AlIn2BP4 (I-42m) by HISS+SOC => computed bandgap 2.04 eV
In3ZnPTe4 (P1) by hybrid DFT (HSE06) => computed bandgap 1.59 eV
YAgSe2 (P2/m) by hybrid DFT (HSE06) => computed bandgap 2.44 eV
Ru3Ga (Fm-3m), on the lattice of Fe3Ga by hybrid DFT (HSE06) => computed bandgap 0.00 eV
In3HgCd2Sb3S3 (Cm) by hybrid DFT (HSE06) => computed bandgap 0.25 eV
Sr3BaO4 (Pm-3m) by DFT-PBEsol => computed bandgap 2.31 eV
CdI2-type SiS2 (P-3m1), +3% biaxial strain in the (0001) plane, other dimensions held by DSH => computed bandgap 2.66 eV
PdAg5 (P2/m) by hybrid DFT (HSE06) => computed bandgap 0.00 eV
ZrMg2O4 (C2/m) by hybrid DFT (HSE06) => computed bandgap 5.58 eV
Cu2InGaSe4 (I-42m) by PBEsol+D3(BJ) => computed bandgap 0.00 eV
MgTe (Cmc21) by SCAN+rVV10 => computed bandgap 3.07 eV [observed: MgTe (zincblende, F-43m): band gap 3.4 eV (direct, low temperature)]
WSTe (R3m), at 2 GPa by HSE06@PBE => computed bandgap 0.87 eV
Al3NP2 (Imm2), at 15 GPa by B1WC => computed bandgap 0.75 eV
YCsTeSe (R3m) by DFT-PBEsol => computed bandgap 1.24 eV
VAlO4 (Fd-3m) by hybrid DFT (HSE06) => computed bandgap 4.50 eV
V2Au2MgBaO8 (P-3), in the BaMgAg2V2O8 lattice by DFT-PBEsol => computed bandgap 1.60 eV
Rb2AsBr5 (I4mm) by hybrid DFT (HSE06) => computed bandgap 3.40 eV
PtNiAl2 (I-4m2) by optB86b-vdW => computed bandgap 0.00 eV
K5RbP2 (P3m1), (0001) in-plane biaxial strain of -0.75% by DFT (LDA) => computed bandgap 0.19 eV
Ba4SiGeO8 (Pmn2_1), at 16 GPa by r2SCAN+D3(BJ) => computed bandgap 5.68 eV
SnPbTe2 (R3m), uniaxial strain ∥ [1-100]: +2.4%, transverse dimensions constant by DFT-PBEsol => computed bandgap 0.15 eV
Be2SSe (P-4m2), +2% biaxial strain parallel to (100), zero out-of-plane strain by hybrid DFT (HSE06) => computed bandgap 3.41 eV
ZnMg3O4 (Imm2) by WC => computed bandgap 2.44 eV
AlCuRu (P-3m1) by DFT (r2SCAN) => computed bandgap 0.00 eV
In2BP3 (Imm2) by optB88-vdW => computed bandgap 0.31 eV
Fe4Ga3 (I4/mmm), on the lattice of Fe4Al3 by hybrid DFT (HSE06) => computed bandgap 0.00 eV
TiZrHfS6 (P312), in the HfZrTiSe6 lattice by HSE06+D3(BJ) => computed bandgap 1.56 eV
Pb2CdSnS4 (R-3m) by DFT-PBEsol => computed bandgap 0.24 eV
α-V2O5, (001) in-plane biaxial strain of -0.5% by PBE0 => computed bandgap 4.24 eV [observed: unstrained V2O5 (Pmmn): band gap 2.34 eV]
CuIr2Ta (I4/mmm), (001) in-plane biaxial strain of +1.6% by hybrid DFT (HSE06) => computed bandgap 0.00 eV
MoTa2 (P4/nmm) by hybrid DFT (HSE06) => computed bandgap 0.00 eV
InTi2LaC (P4/mmm) by PBEsol+DMFT => computed bandgap 0.00 eV